Co2ZrSi2 in I4/mmm, -1.5% (100) biaxial strain
functional: GGA-PBEsol
calculated energy band gap: 0.0 eV

PbCd4S3Se2 in R3m
functional: PBE0
calculated energy band gap: 2.2 eV

coesite (SiO2), +0.8% (010) biaxial strain
functional: GW (G₀W₀@r²SCAN)
calculated energy band gap: 8.9 eV
measured: unstrained SiO2 (amorphous, fused silica): band gap = 9.0 eV (298 K)

ZrFe5B2 in Immm, spin polarisation off
functional: GGA-PBEsol
calculated energy band gap: 0.0 eV